Computed values

optB88-vdW//rev-vdW-DF2 gives the surface reaction CH₃NCH(O)O_ads → CH₃NCHO_ads + O_ads on single-crystal Cu(111) (remark: not checked against measurements) a surface reaction energy ΔE, each adsorbate in its own cell of -1.18 eV.
optB88-vdW//rev-vdW-DF2 gives the reaction CH3CH* + O* → CH3C* + OH* on Mo(111) (remark: not checked against measurements) a surface reaction energy ΔE, each adsorbate in its own cell of 0.08 eV.
harmonic transition-state theory on r²SCAN+rVV10//rev-vdW-DF2 gives dissociation of adsorbed H₂ into 2 adsorbed H atoms on Si/Ti-terminated Ti₅Si₃(0001) (remark: the same calculation in rev-vdW-DF2 missed its lab check on barriers; run without spin, with rev-vdW-DF2's change with spin added; the program warned about an electronic state; the saddle is mainly another motion than the bond's breaking) a log10 k_fwd (s⁻¹) at 200 °C of 11.6, a log10 k_fwd (s⁻¹) at 300 °C of 11.8, a log10 k_fwd (s⁻¹) at 400 °C of 11.9, a log₁₀(k_−1/s⁻¹), reverse step, per site with θ = 1 for each reacting adsorbate, T = 300 °C of -9.2 and a reactive sticking coefficient at 300 °C (log10) of -0.1.
r2SCAN meta-GGA gives an In atom (bonded to 4 O; to 5 O without the defect; 2.42 Å from the defect) at an O vacancy (charge 0; the missing O was bonded to 1 In, 2 Ga and 1 Zn; nearest metals Ga at 1.7 Å, Zn at 1.8 Å, In at 2.4 Å, Ga at 2.5 Å and Ga at 3.4 Å) in low-density a-InGaZnO₄ (ρ = 5.53 g/cm³) (remark: not checked against measurements; a learned potential made the glass; with the core hole its sign may differ) an initial-state In 1s core-level binding energy shift relative to the In average in the defect-free film of 0.08 eV and an initial-state In 1s core-level binding energy shift relative to the same atom in the defect-free structure of 0.21 eV.